Calculated properties

ordered CuGa0.2Al0.8 [P4/mmm, #123]
functional: r²SCAN
volume: 13.1 Å3/atom

HgIn4As4S [R3m, #160]
functional: r²SCAN
volumetric mass density: 5.855 g/cm^3
average distance from each atom to its closest neighbor: 2.595 Å
cell length a: 4.306 Å
lattice parameter c: 52.53 Å
mean S-site bond distance (CN = 4): 2.633 Å